First-principles data

| Crystal | System | Theory | Remark | Result |
|---|---|---|---|---|
| La on W's site in amorphous W4N | mean over sites | RPBE on r2SCAN geometries | not checked against measurements; a learned potential made the glass | substitution energy (against bulk La and bulk W) 2.72 eV |
| Pd_Ti defect at a depth of 4.6 Å in Si/Ti-terminated C54-TiSi2(131) | shortest axis a, longest axis c | BEEF-vdW on rescaled rev-vdW-DF2 geometries | the same calculation in rev-vdW-DF2 missed its lab check on pure metals | substitution energy (Pd taken from solid Pd, Ti returned to solid Ti) 1.27 eV |
| H in place of one Ti atom 0.2 Å below the TiN(100) surface | H sits at the side of the vacancy, whose formation is included | BEEF-vdW on rescaled rev-vdW-DF2 geometries | the same calculation in rev-vdW-DF2 missed its lab check on pure metals | substitution energy (H taken from gaseous ½ H2, Ti returned to solid Ti) 3.22 eV |
| substitutional Sc at the Ni site 4.3 Å below the Al-terminated NiAl(100) surface | - | RPBE on rescaled rev-vdW-DF2 geometries | the same calculation in rev-vdW-DF2 missed its lab check on pure metals; the clean slab may be magnetic | substitution energy (Sc taken from solid Sc, Ni returned to ferromagnetic solid Ni) 2.06 eV |
| substitutional niobium impurity on a host site 2.2 Å below the stepped (211) face of iridium | - | rev-vdW-DF2 | this method missed its lab check on pure metals | substitution energy (Nb taken from solid Nb, Ir returned to solid Ir) -2.31 eV; segregation energy (from the like site 4.6 Å deep, negative if this site is favored) -0.46 eV |
| substitutional Ag at a lattice site 4.0 Å below the ferromagnetic Ni(111) surface | - | r2SCAN+rVV10 on rescaled rev-vdW-DF2 geometries | the same calculation in rev-vdW-DF2 missed its lab check on pure metals | substitution energy (Ag taken from solid Ag, Ni returned to ferromagnetic solid Ni) 1.35 eV |
| Li_Ta substitutional defect in amorphous TaB2 | mean across local environments, one per site | DFT-r2SCAN | not checked against measurements; a learned potential made the glass | substitution energy (against bulk Li and bulk Ta) 0.83 eV |
| substitutional Rh at the Ta site 1.3 Å below the Al-terminated Al3Ta(110) surface | - | RPBE on rescaled rev-vdW-DF2 geometries | the same calculation in rev-vdW-DF2 missed its lab check on pure metals | substitution energy (Rh taken from solid Rh, Ta returned to solid Ta) -0.25 eV; segregation energy (from the like site 4.0 Å deep, negative if this site is favored) 0.22 eV |
| W in place of one Si atom 5.0 Å below the Si/Ti-terminated TiSi(210) surface | axes b < c < a | rev-vdW-DF2 | this method missed its lab check on pure metals | substitution energy (W taken from solid W, Si returned to solid Si) 3.16 eV |
| Y_Mo substitutional defect in amorphous Mo2C | mean across local environments, one per site | RPBE on r2SCAN geometries | not checked against measurements; a learned potential made the glass | substitution energy (against bulk Y and bulk Mo) 0.94 eV |
| Sc substituting for one Mo atom in the first layer of the Mo(100) surface | - | r2SCAN+rVV10 on rescaled rev-vdW-DF2 geometries | the same calculation in rev-vdW-DF2 missed its lab check on pure metals; run without spin, though it may be magnetic | substitution energy (Sc taken from solid Sc, Mo returned to solid Mo) -1.81 eV; segregation energy (from the like site 4.6 Å deep, negative if this site is favored) -2.31 eV |
| In_Mo defect 1.2 Å beneath the Si-terminated hexagonal MoSi2(10-11) surface | In moves off-site on relaxation | r2SCAN+rVV10 on rescaled rev-vdW-DF2 geometries | the same calculation in rev-vdW-DF2 missed its lab check on pure metals | substitution energy (In taken from gaseous InH3 minus 3/2 H2, Mo returned to solid Mo) -0.52 eV; segregation energy (from the like site 4.6 Å deep, negative if this site is favored) -3.30 eV |
| single Zr-for-Si substitution 5.0 Å under the mixed Ni–Si termination of NiSi(010) | unit cell with b < a < c | RPBE on rescaled rev-vdW-DF2 geometries | the same calculation in rev-vdW-DF2 missed its lab check on pure metals | substitution energy (Zr taken from solid Zr, Si returned to solid Si) 0.91 eV |
| La_Ni substitutional defect in amorphous Ni60Nb40 | mean across local environments, one per site | RPBE on r2SCAN geometries | not checked against measurements; a learned potential made the glass; only 2 sites gave a value | substitution energy (against bulk La and bulk Ni) 2.50 eV |
| Na_Zr substitutional defect in amorphous Ru50Zr50 | mean across local environments, one per site | RPBE on r2SCAN geometries | not checked against measurements; a learned potential made the glass; only 1 site gave a value | substitution energy (against bulk Na and bulk Zr) 2.71 eV |
| Rh(211) (stepped surface) with Ir on one top-plane Rh site | - | BEEF-vdW on rescaled rev-vdW-DF2 geometries | the same calculation in rev-vdW-DF2 missed its lab check on pure metals | substitution energy (Ir taken from solid Ir, Rh returned to solid Rh) 0.30 eV; segregation energy (from the like site 4.5 Å deep, negative if this site is favored) 0.36 eV |
| Ge_Cu substitutional defect in amorphous Cu50Zr50 | mean across local environments, one per site | RPBE on r2SCAN geometries | not checked against measurements; a learned potential made the glass | substitution energy (against bulk Ge and bulk Cu) -1.13 eV |
| V on Ti's site in amorphous Ti42Si8N50 | mean over sites | PBEsol on r2SCAN geometries | not checked against measurements; a learned potential made the glass | substitution energy (against bulk V and bulk Ti) 1.23 eV |
| Mg substituting for one N atom 0.8 Å below the N-terminated (10-11) surface of TaN in the ε phase | Mg moves off-site on relaxation | RPBE on rescaled rev-vdW-DF2 geometries | the same calculation in rev-vdW-DF2 missed its lab check on pure metals | substitution energy (Mg taken from solid Mg, N returned to gaseous NH3 minus 3/2 H2) 0.96 eV |